DFT-PBE predicts that a (11-20)-oriented surface of ScGaMgO4 (R3m, No. 160) (8.3-Å-thick slab) has an ionization energy of 5.76 eV.
r2SCAN+rVV10 gives a Ni dopant on an Ir site in Ti2Ru2IrRhAl2 (I4mm, No. 107) (on 1 of 4 sublattice sites) (remark: doubtful: it includes the strain energy of another functional's geometry) a substitution energy E_sub of 1.31 eV.